DFT results

amorphous InGaZnO4, O atom (bonded to 1 In, 1 Ga and 1 Zn; 2.76 Å from the defect) at an O vacancy holding one H (charge -1; as H on metal; the missing O was bonded to 1 Ga and 2 Zn; nearest metals Ga at 1.7 Å, Zn at 1.9 Å, Zn at 2.1 Å, Ga at 3.2 Å and Ga at 3.6 Å) | HSE06 on r²SCAN geometries (remark: such values missed their lab check; a learned potential made the glass; it may ionize in a larger cell; metals trap two of the electrons, and in HSE06 such forms are almost never as stable as charge +1) | ¹⁷O NMR quadrupolar coupling parameter C_Q 5.45 MHz